[r2SCAN] K interstitial in a-Y2Si2O7, in charge state +1, mean value across supercells (remark: a learned potential made the glass): Bader charge of K at the migration saddle point = 0.81 e, transition-state total magnetic moment for migration = 0.0 Bohr magnetons, distance from K to its nearest atom at the transition state of migration = 2.33 Å, strain energy of the amorphous host at the migration saddle point = 2.58 eV
[r2SCAN] amorphous oxide of In and Zn in the atomic ratio 1:5, Zn atom (bonded to 4 O; 3.25 Å from the defect) at an O vacancy with one H 2.6 Å away (charge +1; as H on metal; the missing O was bonded to 1 In and 3 Zn; the metals nearest to the vacant site are Zn at 2.4 Å, Zn at 2.6 Å, Zn at 2.7 Å, In at 2.9 Å and Zn at 3.1 Å) (remark: not checked against measurements; a learned potential made the glass; includes a lasting rearrangement of the glass; without the cell's charged background, about 0.2 eV higher per unit of positive charge; with the core hole its sign may differ): Zn 1s XPS binding energy shift (initial-state approximation) referenced to the mean of all Zn sites in the defect-free film = 0.32 eV, initial-state Zn 1s core-level shift (CLS) from the same atom's binding energy in the pristine structure = 0.21 eV
[B2GP-PLYP-D3(BJ)//ωB97X-D3(BJ)] gas-phase dissociative ionization e⁻ + Hf(NMe2)3(NEtMe) → Hf(NMe2)2(NEtMe) + NMe2⁺ (rearranged) + 2 e⁻ (remark: not checked against measurements): thermodynamic energy threshold E_thr at 0 K = 9.95 eV
[PBEsol on r2SCAN+rVV10 geometries] substrate-free Hf0.5Zr0.5O2 film 6 cation layers thick, cut parallel to the (101) plane of the tetragonal P42/nmc crystal, orientation given for a 3.6 Å × 3.6 Å × 5.2 Å cell, alternating hafnium and zirconium planes, 1×2 lateral cell, bare surfaces (remark: not checked against measurements; it may have no barrier to the lower form; only metastable): surface energy γ (mean of both faces) = 1.19 J/m², E_rel (reference: bulk monoclinic P21/c) = 385.9 meV per cation, magnitude of the vacuum-level offset between the two faces = 0.04 eV
[RPBE ΔSCF on r2SCAN+rVV10 geometries] clean (111) surface of palladium, O atom (bonded to C, and to Pd of the surface) of intact adsorbed acetic acid, at a coverage of 0.95/nm²: EB(O 1s) (EF = 0, calibrated to one experimental line) = 531.73 eV
[r2SCAN] rhombohedral perovskite lanthanum aluminum oxide, (Vac_O + Vac_Al) complex, defect charge of -3 (remark: the vacancy's electrons may be shared out unevenly): avg. Bader charge (4 O sites, 2.2 Å from defect center) = -1.46 e, net atomic charge from Bader analysis for one La atom 2.6 Å from the center of the defect = 1.96 e, avg. Bader charge (2 La sites, 2.7 Å from defect center) = 2.00 e, net atomic charge from Bader analysis for one La atom 2.8 Å from the center of the defect = 2.03 e, net atomic charge from Bader analysis for one Al atom 2.8 Å from the center of the defect = 1.76 e, net atomic charge from Bader analysis for one O atom 3.0 Å from the center of the defect = -1.45 e
[r2SCAN+rVV10] (-111) surface of β-ZrF4, reaction Zr* + 4 F* + 2 SiH4(g) → Zr vacancy + ZrH2F2(g) + 2 SiH3F(g) at a top Zr atom (originally bonded to 6 F), surface area of 1.80 nm² per cell (remark: this method missed its lab check on which materials etch): energy change of the overall reaction per etched atom = 5.06 eV
[r2SCAN] In-Ga-Zn oxide (amorphous, 2:3:1 metal atomic ratio), O atom (bonded to 2 In, 1 Ga and 1 Zn; to 2 In and 1 Zn without the defect; 3.85 Å from the defect) at an O vacancy with one H 4.2 Å away (charge -1; as H on metal; the missing O was bonded to 2 In and 2 Ga; the metals nearest to the vacant site are In at 1.6 Å, Zn at 1.8 Å, Ga at 1.9 Å, Ga at 3.1 Å and Ga at 3.6 Å) (remark: such values missed their lab check; a learned potential made the glass; it may ionize in a larger cell; metals trap two of the electrons, and in HSE06 such forms are almost never as stable as charge +1): ¹⁷O quadrupolar coupling constant C_Q = -1.45 MHz, electric field gradient asymmetry parameter = 0.77
[RPBE on r2SCAN geometries] W2C (P-31m), Pt on W's site (remark: not checked against measurements): defect formation energy of dissolved Pt, chemical potentials fixed by bulk Pt and bulk W = 1.34 eV
[r2SCAN+rVV10] one Se atom on free-standing monolayer h-BN with a four-atom hole (one B and its three neighbours) (remark: r2SCAN+rVV10 missed the one such barrier measured; bonds of the sheet break open): relative energy ΔE at the permeation TS (vs. free atom) = -3.36 eV, ETS for crossing the sheet vs an adatom on the pristine sheet = -2.92 eV
[HSE06] anatase titania (No. 141), Mg_Ti defect, overall spin moment 1 μB when the defect charge is -1, 0 μB when it is -2 (remark: one charge is never the lowest (negative U)): E(-1/-2) - E_VBM = 0.96 eV, E_CBM - E(-1/-2) = 2.72 eV
[optB86b-vdW on r2SCAN geometries] zirconium (No. 194), Cd_Zr defect (remark: not checked against measurements): heat of solution of Cd from bulk cadmium = -0.19 eV
[rev-vdW-DF2//r2SCAN+rVV10] fluorinated wz-ZnO(0001), 5.6 bridging F/nm², etch step *ZnF2 + HF(g) → *ZnF2-F + H (on 1 O), where F is shared with Zn and Zn (HF splitting its H-F bond), simulation cell of 1.08 nm² (remark: not checked against measurements; the polar slab has an unscreened field): reactant adsorption energy (negative if bound) = -0.90 eV, relative energy of the product (separated reactants = 0) = -0.68 eV
[r2SCAN] Ti-doped GaN (P63mc, 2.78% of Ga sites substituted, 1.2×10²¹ cm⁻³), neutral dopant array, unrelaxed cell (undoped r2SCAN lattice), site symmetry m, SOC off (remark: the same calculation in HSE06 missed its lab check; another form is close in energy, and other methods may prefer it; dopant states pin the Fermi level, so the carrier count is an estimate): optical bandgap increase with EF raised rigidly in the undoped host bands to give the same electron count = 0.595 eV, electron optical mass (pristine host, rigid-band model, same carrier concentration) = 0.280 m_e, unscreened ħω_p (undoped host, rigid bands, same electron concentration) = 0.981 eV
[r2SCAN] Pt (Fm-3m), in tension along [111], other stresses relaxed (remark: a lower, probably false magnetic state was set aside; sensitive to the electronic smearing; past the first instability in r2SCAN): true tensile stress σ at ε = 5% = 7.49 GPa, true tensile stress σ at ε = 7.5% = 11.4 GPa, true tensile stress σ at ε = 10% = 14.8 GPa, true tensile stress σ at ε = 12.5% = 17.7 GPa, true tensile stress σ at ε = 15% = 20.0 GPa, true tensile stress σ at ε = 17.5% = 21.6 GPa
[r2SCAN molecular dynamics] monolayer of MoS2, then modified (S replaced by 2 O: 11.5 per nm²), recoil ejection of MoO4 from the surface, kick along the outward normal to the group MoO4 as a whole with ligands that it shared with its neighbours, which has 2 Mo-O and 3 O-Mo bonds to the surface and whose Mo lies 1.85 Å below the highest atom, 1.40 nm² cell at 0 K, one trajectory after a recoil of 24.06 eV, the departing fragment being the kicked atoms with any ligands that hung on them, less any that have broken away: E⊥ of the departing fragment at 85.38 fs = 8.26 eV, E⊥ of the departing fragment at 101.88 fs = 7.49 eV, E⊥ of the departing fragment at 118.45 fs = 5.53 eV, E⊥ of the departing fragment at 141.22 fs = 4.04 eV, E⊥ of the departing fragment at 164.05 fs = 3.23 eV, E⊥ of the departing fragment at 173.51 fs = 3.64 eV
[r2SCAN] α-Al2O3 (R-3c), Ge on Al's site next to N on O's site, in its lowest form at each charge (remark: not checked against measurements): E(+1/0) - E_VBM = 1.26 eV, pressure coefficient of ε(+1/0) − EV = -3 meV/GPa, pressure coefficient of EC − ε(+1/0) = 53 meV/GPa
[HSE06] ZrSiO4 (I41/amd), Al on Si's site next to F on O's site, in its lowest form at each charge (remark: not checked against measurements): E(+1/0) - E_VBM = 0.21 eV, pressure coefficient of ε(+1/0) − EV = -5 meV/GPa, pressure coefficient of EC − ε(+1/0) = 33 meV/GPa
[HISS] MgO (Fm-3m), vacancy of Mg, net spin 1 μB at charge -1 and 0 μB at charge -2 (remark: this method missed its lab check): E(-1/-2) - E_VBM = 1.58 eV, E_CBM - E(-1/-2) = 6.23 eV
[rev-vdW-DF2] solid In2(C5H10N)2(Me)4 (C5H10N has SMILES [NH-]C1CCCC1), molecular crystal, space group P21, hypothetical packing copied from the Al analogue (remark: the real compound may be bridged, and far less volatile): average In–C bond length = 2.182 Å, average In–N bond length = 2.250 Å, shortest intermolecular carbon–hydrogen contact distance = 2.54 Å, nearest H–H distance between neighbouring molecules = 2.18 Å, shortest intermolecular nitrogen–carbon contact distance = 3.55 Å, shortest intermolecular indium–carbon contact distance = 4.25 Å
[LAK on r2SCAN geometries] amorphous oxide of In and Ga in the atomic ratio 2:1, Ga atom (bonded to 4 O at 1.83 to 1.94 Å), melt-quench model no. 7, without defects (remark: such values missed their lab check; a learned potential made the glass): ⁷¹Ga quadrupole coupling C_Q (eQV_zz/h) = 29.6 MHz
[LDA] Ruddlesden-Popper Sr4Ti3O10 with 2 La for Sr and 2 Sc for Ti in 2 formula units, lowest arrangement found, stress-free, space group P1 (remark: not checked against measurements; the Ruddlesden-Popper cell can't hold tilts that may lower it): calculated band-gap energy = 1.98 eV
[r2SCAN with semicore states] In-Ga-Zn oxide (amorphous, 2:1:3 metal atomic ratio), O atom (bonded to 1 Ga and 3 Zn at 1.84 to 2.20 Å), melt-quench model no. 5, without defects (remark: such values missed their lab check; a learned potential made the glass; the sign means little, as η is near 1): ¹⁷O quadrupolar coupling constant C_Q = 1.78 MHz
[ωB97X-D3(BJ)] the transition state of the gas-phase ligand exchange SiH2I2 + BCl3 → SiHClI2 + BHCl2, singlet path: abs(ν_imag) = 163 cm-1, bond length d_Si–B of the additional bond between the two reacting species = 2.52 Å, Mayer bond order of the additional Si–B bond between the two reactants = 0.12, net Hirshfeld charge on the first reactant moiety = 0.13 e